When the GaCuCoAs (010) surface (space group Pmn21) (11.5 Å thick film) is calculated with PBEsol, the vacuum work function is 4.51 eV.
We ran r²SCAN on AlGa2N2As (space group P3m1) (remark: doubtful: it includes the strain energy of another functional's geometry) and found that its formation enthalpy is -0.48 eV atom⁻¹.
When ZnMgSSe (space group P3m1) is calculated with PBEsol, the unit cell dimension a is 4.003 angstrom, the c lattice constant is 6.499 angstrom, the calculated density is 3.696 g/cm^3, the average distance from each atom to its closest neighbor is 2.384 angstrom and the average distance from Zn to its 4 nearest neighbors is 2.422 angstrom.
When a sheet of Hf2ZrS3Se3 (space group Cm) (3 layers) is calculated with r²SCAN (remark: doubtful), the electron affinity (EA) is 5.16 eV.